DFT results

cubic BeS (110)/rhombohedral AlF3 (10-14) / r²SCAN+rVV10 with HSE06 band edges / valence band step from AlF3 to BeS 5.05 eV / conduction band step from AlF3 to BeS -1.62 eV
hexagonal WSe2 (0001)/trigonal SnSe2 (0001) / r²SCAN+rVV10 with dielectric-dependent hybrid r²SCAN band edges (remark: this method missed its lab check) / valence band step from SnSe2 to WSe2 1.02 eV / conduction band step from SnSe2 to WSe2 1.01 eV
Fm-3m GeTe(110) on C2/m MgV2O6(001) / r²SCAN+rVV10 with HSE06 band edges / valence band step from MgV2O6 to GeTe 3.16 eV / conduction band step from MgV2O6 to GeTe -0.54 eV
tetragonal BaAu2O4 (110)/SiO2 (101) [I-42d] / r²SCAN+rVV10 with HSE06 band edges / valence band step from SiO2 to BaAu2O4 2.14 eV / conduction band step from SiO2 to BaAu2O4 -2.68 eV
tetragonal AlInAs2 (100) [zincblende (110)]/cubic Rb2SnCl6 (110) / r²SCAN+rVV10 with HSE06 band edges / valence band step from Rb2SnCl6 to AlInAs2 3.79 eV / conduction band step from Rb2SnCl6 to AlInAs2 1.42 eV
I-42d AgAlS2(110) on I-42d ZnGeP2(110) / r²SCAN+rVV10 (remark: not checked against measurements) / valence band step from ZnGeP2 to AgAlS2 -0.98 eV / conduction band step from ZnGeP2 to AgAlS2 0.14 eV
rhombohedral NaYS2 (0001)/rhombohedral CuInO2 (01-12) / r²SCAN+rVV10 with HSE06 band edges / valence band step from CuInO2 to NaYS2 -0.05 eV / conduction band step from CuInO2 to NaYS2 1.44 eV
tetragonal InGaP2 (100) [zincblende (110)]/cubic GaAs (110) / HSE06 (remark: not checked against measurements) / valence band step from GaAs to InGaP2 -0.37 eV / conduction band step from GaAs to InGaP2 0.09 eV; vs lab value: the interface of GaAs with Ga0.5In0.5P: valence band offset 0.3 eV (GaAs's edge is the higher, lattice-matched); the interface of GaAs with In0.5Ga0.5P: conduction band offset 0.12 eV (In0.5Ga0.5P's edge is the higher)